Crystal  Space group  System  Functional  Energy relative to the unstrained structure [meV atom⁻¹]  Mean biaxial stress (tension positive) [GPa]
gallium(II) sulfide  R3m, #160  under biaxial strain of +3% in the (0001) plane, other dimensions fixed  LDA  15.98  4.110
ordered MgSe0.25Te0.75  R3m, #160  under biaxial strain of -0.8% in the (0001) plane  PBEsol+D3  0.817  -0.534